MoZrN2 (R-3m, No. 166), at 5 GPa
functional: r2SCAN
density of states within about 0.2 eV of the Fermi level: 0.488 states/eV per atom
mean Fermi velocity: 5.015 10⁵ m/s

TaInS2Se2 (Pm, No. 6), (100) biaxial strain, ε = +1%
functional: PBE+D3(BJ)
volume: 23.8 Å³ per atom

Ni3Pt3Fe2 (P4mm, No. 99)
functional: PBE
remark: doubtful: it includes the strain energy of another functional's geometry
formation energy: -0.14 eV per atom

MnFePt6 (Fm-3m)
functional: PBEsol
remark: not the ground state; doubtful
spin polarisation near the Fermi level: -7.54 %

VTi2HfO8 (Imm2, No. 44)
functional: HSE06
largest spin moment on one atom: 0.987 μB

ordered In0.5Al0.5P (R3m, No. 160), +1.2% [11-20] uniaxial strain
functional: LDA
hole mass (harmonic mean over directions): 0.251 m_e
energy relative to the unstrained cell: 1.045 meV/atom
uniaxial stress, positive in tension: 1.246 GPa

Sn3GeSi (R3m)
functional: PET-OMat-S (machine-learned potential)
shear modulus (Hill average): 27.21 GPa
Young's modulus (Hill average): 67.68 GPa
elastic constant C11: 84.21 GPa
elastic constant C12: 26.84 GPa
elastic constant C13: 20.13 GPa
elastic constant C33: 93.24 GPa

SnPbSeTe (P4/mmm, No. 123), (001) biaxial strain, ε = +3.6%
functional: PBE
strain normal to the (001) plane: -0.547 %

PtHgO2 (P21/c)
functional: PBEsol
shortest distance from O to its first shell of neighbours: 1.993 Å
longest distance from O to its first shell of neighbours: 2.144 Å

ordered ZnS0.5Se0.5 (P-4m2, No. 115)
functional: PBEsol+D3(BJ)
energy relative to the P3m1 structure: -4.61 meV/atom

Ga4MgBa (Pmmm, No. 47)
functional: PBEsol
density of states within about 0.2 eV of the Fermi level: 0.452 states/eV per atom

SnZr2Se6, ultrathin sheet
functional: PBE
electron affinity: 5.88 eV

BaSrTa2O6 (Amm2)
functional: PBEsol
density of states within about 0.2 eV of the Fermi level: 0.245 states/eV per atom

AgCuCoSn (F-43m), at 10 GPa
functional: SCAN
remark: doubtful
spin polarisation near the Fermi level: -4.48 %
largest spin moment on one atom: 1.635 μB

ordered Ga0.5Al0.5N (P3m1, No. 156), (0001) biaxial strain, ε = +2.25%
functional: PET-OMat-S (machine-learned potential)
energy relative to the unstrained cell: 14.33 meV/atom
mean in-plane stress, positive in tension: 8.774 GPa

TaNb2WC4 (Pmm2), +3% biaxial strain in the (001) plane
functional: PBEsol
volume: 11.5 Å³ per atom

ordered Ta0.5Nb0.5O2 (Cmmm, No. 65)
functional: r²SCAN+rVV10
remark: doubtful: it includes the strain energy of another functional's geometry
formation energy: -2.80 eV per atom

Sc6YN7 (R-3m, No. 166), (0001)-plane biaxial strain: -1.5%, cell clamped out of plane
functional: PBEsol
mean distance to the nearest neighbour: 2.235 Å
shortest distance from Y to its first shell of neighbours: 2.331 Å
longest distance from Y to its first shell of neighbours: 2.331 Å

SnCaCu2Se4 (I-42m, No. 121)
functional: PBE+D3(BJ)
volume: 25.6 Å³ per atom

NbPI (P-6m2)
functional: rev-vdW-DF2
density of states within about 0.2 eV of the Fermi level: 0.956 states/eV per atom

VTi3B4 (Pm, No. 6), (001) biaxial strain, ε = +1%
functional: PBE
theoretical band gap: 0.00 eV

Zn3Zr (Pm-3m, No. 221)
functional: WC
density of states within about 0.2 eV of the Fermi level: 0.648 states/eV per atom
mean Fermi velocity: 4.332 10⁵ m/s
shear modulus (Hill average): 51.91 GPa
Young's modulus (Hill average): 134.8 GPa
elastic constant C11: 148.5 GPa
elastic constant C12: 92.91 GPa

Au3AgO2 (R-3m, No. 166)
functional: AM05
volume: 17.3 Å³ per atom

Al2AgMn (P4/mmm, No. 123)
functional: MACE-MPA-0 (machine-learned potential)
remark: without LO-TO splitting
highest zone-center phonon frequency: 278 cm⁻¹